Calculated properties

tetragonal ThAsS (P4/nmm), neutral C at an interstitial site, supercell of 24 atoms | r2SCAN | largest displacement magnitude among host-lattice atoms: 0.426 Å
rhombohedral AlKC₂O₆ (R3̄), neutral O self-interstitial, supercell of 40 atoms | r2SCAN | largest displacement magnitude among host-lattice atoms: 0.814 Å
trigonal Ga₆As₅Sb (P3m1), neutral O at an interstitial site, supercell of 36 atoms | r2SCAN | largest displacement magnitude among host-lattice atoms: 0.575 Å
tetragonal CuSc₂Mg₂ (I4/mmm), neutral Mg self-interstitial, supercell of 25 atoms | r2SCAN | largest displacement magnitude among host-lattice atoms: 2.437 Å
orthorhombic Zn₆Pt₅ (Immm), neutral O at an interstitial site, supercell of 33 atoms | r2SCAN | largest displacement magnitude among host-lattice atoms: 0.297 Å
Au9Ag2Sn (P4/mmm), neutral C interstitial, 24-atom cell | r2SCAN | largest displacement magnitude among host-lattice atoms: 0.451 Å
Cs2Mn3Se4 (Ibam), neutral Mn interstitial, 36-atom cell | r2SCAN (remark: not the ground state) | largest displacement magnitude among host-lattice atoms: 0.179 Å
MgY2Sn9 (P4/mmm), neutral H interstitial, 24-atom cell | r2SCAN | largest displacement magnitude among host-lattice atoms: 0.369 Å
hexagonal Mg₂Ge₃O₈ (P6₃mc), neutral Li at an interstitial site, supercell of 26 atoms | r2SCAN | largest displacement magnitude among host-lattice atoms: 0.069 Å
BSF (Amm2), neutral S interstitial, 24-atom cell | rVV10 | largest displacement magnitude among host-lattice atoms: 1.025 Å
monoclinic ScYGe₂O₇ (C2), neutral vacant O site (site 2 of 4), supercell of 33 atoms | HSE06 | largest displacement magnitude among host-lattice atoms: 0.269 Å
trigonal PtSnNbS₆ (P3m1), neutral Sn self-interstitial, supercell of 36 atoms | r²SCAN+rVV10 | largest displacement magnitude among host-lattice atoms: 0.601 Å